Computed values

1. monoclinic yttrium iodide (YI3) in No. 12: PBE+D3(BJ) mean distance between the iodine site and the 2 closest atoms 3.018 Å